Simulation summary

formula	symmetry	case	method	remark	result
ordered Hf0.5Zr0.5O2	Pc	N substitutional on O, 2Hf+1Zr-coordinated O site (mean 2.11 Å), net spin polarization 1 μB in the +2 charge state and 0 μB in the +1 charge state, +1 state taken in its metastable configuration	DFT-HSE06	such barriers missed their lab check, and real ones can be far lower	classical electron-capture energy barrier from the crossing of the configuration-coordinate curves, initial charge +2 1.24 eV; Marcus electron-capture barrier, q = +2 0.98 eV
zinc-blende GaAs	F-43m	interstitial Ti, net spin 2 μB at charge +2 and 3 μB at charge +1	DD-r2SCAN	such barriers missed their lab check, and real ones can be far lower	classical electron-capture energy barrier from the crossing of the configuration-coordinate curves, initial charge +2 1.30 eV; Marcus electron-capture barrier, q = +2 1.15 eV; Marcus activation energy for hole capture by the defect in charge state +1 0.34 eV
diamond-cubic Ge	Fd-3m	As on Ge's site next to C on Ge's site, net spin 0 μB at charge +1 and 1 μB at charge 0	HISS	a lower electronic state was found; the pair isn't bound at some charges; one vibration describes it poorly; such barriers missed their lab check, and real ones can be far lower	classical thermal barrier for hole capture from the 1D configuration-coordinate model, starting charge state 0 0.11 eV
c-elemental silicon	-	substitutional Al paired with substitutional B, total magnetic moment 1 μB for q = -1 and 0 μB for q = -2	DFT-HSE06	the pair isn't bound at some charges; such barriers missed their lab check, and real ones can be far lower	classical electron-capture energy barrier from the crossing of the configuration-coordinate curves, initial charge -1 0.34 eV
4H-carborundum	P63mc	Al substitutional on C, C_k site, net magnetic moment 2 μB when the charge is +3 and 1 μB when it is +2	HISS	the spin is unsure; the same atoms are lower as another defect; such barriers missed their lab check, and real ones can be far lower	classical thermal barrier for hole capture from the 1D configuration-coordinate model, starting charge state +2 0.10 eV; Marcus activation energy for hole capture by the defect in charge state +2 0.08 eV
corundum (aluminum(III) oxide)	-	C substitutional on O paired with H in an interstitial position, total magnetic moment 1 μB for q = -2 and 0 μB for q = -3	DFT-HSE06	one charge is never the lowest (negative U); the pair isn't bound at some charges; the carrier changes its orbital on the way; such barriers missed their lab check, and real ones can be far lower	classical electron-capture energy barrier from the crossing of the configuration-coordinate curves, initial charge -2 0.01 eV; Marcus electron-capture barrier, q = -2 0.02 eV; Marcus activation energy for hole capture by the defect in charge state -3 0.99 eV
beta-trisilicon tetranitride	-	Al substitutional on Si paired with a Si-on-N antisite, 3-coordinate N site, mean N–Si bond length 1.73 Å, spin-only moments 1 μB (charge +3) and 0 μB (charge +2), charge +2 in a higher-lying local minimum	DFT-r2SCAN	one charge is never the lowest (negative U); such barriers missed their lab check, and real ones can be far lower	classical thermal barrier for hole capture from the 1D configuration-coordinate model, starting charge state +2 0.26 eV; Marcus activation energy for hole capture by the defect in charge state +2 0.25 eV
cubic diamond (carbon)	-	vacancy paired with H in an interstitial position, total magnetic moment 2 μB for q = -1 and 1 μB for q = -2	DFT-r2SCAN	the carrier changes its orbital on the way; from an extrapolated curve; such barriers missed their lab check, and real ones can be far lower	classical electron-capture energy barrier from the crossing of the configuration-coordinate curves, initial charge -1 0.33 eV
monoclinic ZrO2	P21/c	Ni on Zr's site, net spin 1 μB at charge -1 and 2 μB at charge -2	DFT-HSE06	such barriers missed their lab check, and real ones can be far lower	classical electron-capture energy barrier from the crossing of the configuration-coordinate curves, initial charge -1 1.34 eV; Marcus electron-capture barrier, q = -1 1.60 eV
wurtzite gallium mononitride	-	Ge substitutional on Ga paired with a Mn substitutional on Ga, total magnetic moment 4 μB for q = +1 and 5 μB for q = 0	DD-r2SCAN	such barriers missed their lab check, and real ones can be far lower	classical electron-capture energy barrier from the crossing of the configuration-coordinate curves, initial charge +1 0.85 eV; Marcus electron-capture barrier, q = +1 1.01 eV; Marcus activation energy for hole capture by the defect in charge state 0 0.16 eV
wurtzite zinc monoxide	-	Cu substitutional on Zn paired with a vacancy on the Zn sublattice, overall spin moment 2 μB when the defect charge is -1, 1 μB when it is -2, metastable arrangement when it is -1	DFT-HSE06	the carrier changes its orbital on the way; such barriers missed their lab check, and real ones can be far lower	classical electron-capture energy barrier from the crossing of the configuration-coordinate curves, initial charge -1 0.17 eV; Marcus electron-capture barrier, q = -1 0.24 eV; Marcus activation energy for hole capture by the defect in charge state -2 0.10 eV
anatase titanium(IV) oxide	-	Zn substitutional on Ti, total magnetic moment 2 μB for q = +2 and 1 μB for q = +1	HISS	the same atoms are lower as another defect; such barriers missed their lab check, and real ones can be far lower	classical electron-capture energy barrier from the crossing of the configuration-coordinate curves, initial charge +2 0.46 eV